orthorhombic CdZnSnO₄ (Imma, no. 74), Va_O⁰ (next to 2 Cd, 1 Sn and 1 Zn), 28-site supercell, all Δμ = 0 relative to the elemental phases by LDA (remark: doubtful: it includes the strain energy of another functional's geometry) → formation energy 3.4 eV
Ge9Si (Cm), neutral Ge vacancy (site 1 of 9), 30-atom cell, Si-rich by r2SCAN (remark: doubtful) → formation energy 2.6 eV